{"compound": "Na2NiBr5", "space_group": "I4mm, no. 107", "method": "MS1", "maximum local spin moment [μ_B]": 0.990}
{"compound": "LiFeBr4", "space_group": "I-4, no. 82", "method": "AM05", "maximum local spin moment [μ_B]": 3.659}
{"compound": "AuMnO2", "space_group": "C2/m, no. 12", "system": "on the lattice of AgMnO2", "method": "MS-PBEl", "maximum local spin moment [μ_B]": 3.730}
{"compound": "Ba2CaRuO6", "space_group": "I4/m", "method": "HSE06", "remark": "not the ground state", "maximum local spin moment [μ_B]": 1.162}
{"compound": "Ag2FeSnS4", "space_group": "Fmm2", "method": "LDA", "maximum local spin moment [μ_B]": 2.996}
{"compound": "Cd2MnI2Cl4", "space_group": "C2/m, no. 12", "method": "r2SCAN+SOC", "maximum local spin moment [μ_B]": 4.511, "maximum on-site orbital magnetic moment (absolute value) [μ_B]": 0.004}
{"compound": "A-type gadolinium(III) oxide", "system": "+2.25% shear strain between [1-100] and [0001]", "method": "r2SCAN", "maximum local spin moment [μ_B]": 6.906, "strain energy per atom [meV per atom]": 1.809, "shear stress σs [GPa]": 1.818}
{"compound": "ErSF", "space_group": "P4/nmm, no. 129", "method": "HSE12s", "remark": "not the ground state", "maximum local spin moment [μ_B]": 2.928}
{"compound": "Li3RhO4", "space_group": "Cmmm, no. 65", "system": "+2% biaxial strain in the (010) plane", "method": "TASK", "maximum local spin moment [μ_B]": 1.088}
{"compound": "In2MnCdF6", "space_group": "Fm-3m, no. 225", "method": "r2SCAN", "remark": "not the ground state", "maximum local spin moment [μ_B]": 4.388}
{"compound": "Mn2SnS4", "space_group": "Cmmm, no. 65", "method": "PBEsol+SOC", "maximum local spin moment [μ_B]": 4.154, "maximum on-site orbital magnetic moment (absolute value) [μ_B]": 0.006}
{"compound": "Ba3NiO4", "space_group": "R-3c, no. 167", "method": "SOGGA", "maximum local spin moment [μ_B]": 1.244}
{"compound": "Sr2ZrMnO6", "space_group": "Fm-3m, no. 225", "method": "AM05+U+SOC", "remark": "not the ground state", "maximum local spin moment [μ_B]": 3.024, "maximum on-site orbital magnetic moment (absolute value) [μ_B]": 0.021}
{"compound": "Cs2BaMnBr6", "space_group": "P-3m1, no. 164", "system": "on the lattice of Cs2SrMnBr6", "method": "LDA", "maximum local spin moment [μ_B]": 4.591}
{"compound": "CrTiSi3C5", "space_group": "P3m1, no. 156", "system": "+1% biaxial strain in the (0001) plane", "method": "HSE06", "maximum local spin moment [μ_B]": 2.124, "strain energy per atom [meV per atom]": 3.150, "average in-plane normal stress (+ tensile, − compressive) [GPa]": 4.513}
{"compound": "LuOsH6", "space_group": "R-3m, no. 166", "method": "PBEsol", "remark": "doubtful: the result may have an error that comes from the set-up or the analysis", "maximum local spin moment [μ_B]": 0.215}